First-principles data

* rhombohedral C₁₂H₃₀Cl₃CoN₆ (R3̄): HSE06 hybrid DFT calculated band gap 3.83 eV
* NaBaNiH3 (P63/mmc): HSE06 hybrid DFT calculated band gap 2.03 eV
* tetragonal Pd1 Rh3 Sn4 Sr2 (P4̄m2): r2SCAN meta-GGA calculated band gap 0.00 eV
* tetragonal Br6 Cd1 In2 Pb1 (P4mm): HSE06 hybrid DFT calculated band gap 3.00 eV
* trigonal Po2 Se1 Sr3 (P3̄m1): HSE06 hybrid DFT calculated band gap 2.16 eV
* triclinic Ge1 O5 P1 V1 (P1̄): HSE06 hybrid DFT calculated band gap 2.96 eV
* triclinic Cu1 O24 P6 Ti3 V2 (P1): HSE06 hybrid DFT calculated band gap 1.63 eV
* Sr2CuTeO6 (I4/m): HSE06 hybrid DFT calculated band gap 3.53 eV
* rhombohedral B1 Be2 F2 Fr1 O3 (R32): HSE06 hybrid DFT calculated band gap 7.29 eV
* RbSb(SO4)F2 (Pna21): r2SCAN meta-GGA calculated band gap 5.38 eV
* RbKHgCl4 (P21/m): r2SCAN+rVV10 calculated band gap 3.22 eV
* monoclinic La4 N2 S3 (C2/c): HSE06 hybrid DFT calculated band gap 2.58 eV
* hexagonal Ca1 Ge4 Ni6 (P6̄m2): r2SCAN meta-GGA calculated band gap 0.00 eV
* orthorhombic Ga1 Hf1 Mo1 (Imma): r2SCAN meta-GGA calculated band gap 0.00 eV
* trigonal Nb2 O9 Ra3 V1 (P3̄m1): HSE06 hybrid DFT calculated band gap 1.74 eV
* orthorhombic Nb4 Pd1 (Fmmm): r2SCAN meta-GGA calculated band gap 0.00 eV
* triclinic Ca1 Ge1 O3 (P1̄): r2SCAN meta-GGA calculated band gap 4.12 eV
* monoclinic F3 Mn2 O1 (C2/m): HSE06 hybrid DFT calculated band gap 0.06 eV
* cubic F6 Ga1 U1 (Fm3̄m): HSE06 hybrid DFT calculated band gap 3.52 eV
* tetragonal Ac2 N2 Pt1 (I4/mmm): HSE06 hybrid DFT calculated band gap 0.39 eV
* monoclinic C₁₂H₁₆N₄O₆S (P2₁): HSE06 hybrid DFT calculated band gap 4.34 eV
* orthorhombic Ag2 Br4 Pd1 (Cmce): HSE06 hybrid DFT calculated band gap 1.65 eV
* triclinic B2 Cd2 O5 (P1̄): GW (G0W0@r2SCAN) calculated band gap 5.12 eV
* monoclinic Sb1 Te5 Y5 (C2/m): HSE06 hybrid DFT calculated band gap 0.00 eV